Computed values

[HSE06] monoclinic ZrO2 (P21/c), Ge on Zr's site, charge -1, spin 1/2, about C1 symmetry, nucleus: Zr with 7 O at 2.04 to 2.28 Å, 3.65 Å from the atom with the most spin (remark: this charge is never the stable one): ⁹¹Zr quadrupole coupling constant CQ = -21.9 MHz, η = 0.45, net unpaired spin inside the atomic Voronoi polyhedron = 0.011 electrons, s contribution to the site's PAW-sphere spin magnetisation = 0.002 electrons, spin-up minus spin-down p occupation in the atom's PAW sphere = 0.001 electrons, d contribution to the site's PAW-sphere spin magnetisation = 0.009 electrons